DFT results

r²SCAN+U predicts that Mn<sub>3</sub>Cu<sub>2</sub>O<sub>8</sub> (C2/m, monoclinic) has a ρ of 5.31 g/cm^3 and an energy above the convex hull of competing phases of 5 meV per atom. In experiments on it, the density is 5.23 g/cm³ (monoclinic, single crystal, directly measured density, not X-ray).
r²SCAN+U gives β-VO<sub>5</sub>S (Pnma, orthorhombic) a ρ of 3.29 g/cm^3 and an energy above the convex hull of competing phases of -20 meV per atom. In experiments on VO5S (α, P4/n), the density is 3.36 g/cm³ (powder, X-ray density).
r2SCAN meta-GGA predicts that Cr<sub>2</sub>V<sub>2</sub>C<sub>3</sub> (C2/m, monoclinic) has a ρ of 5.84 g/cm^3, an energy above the convex hull of competing phases of 37 meV per atom, a cohesive energy (E<sub>coh</sub>) of 5.91 eV per atom and an electronic density of states at the Fermi level N(E<sub>F</sub>) of 0.64 per eV per atom.
r²SCAN+rVV10 predicts that Ga<sub>5</sub>Ag<sub>7</sub> (C2/m, monoclinic) has a ρ of 9.17 g/cm^3, an energy above the convex hull of competing phases of 40 meV per atom, a cohesive energy (E<sub>coh</sub>) of 3.09 eV per atom and an electronic density of states at the Fermi level N(E<sub>F</sub>) of 0.27 per eV per atom.